Simulation summary

According to HSE, Ag4TeSe2S3 (C2/m) (remark: doubtful: it includes the strain energy of another functional's geometry) has a ΔH_mix relative to Ag4TeSe5 (I4/m) and Ag4TeS5 (I4/m) of 7.142 meV/atom.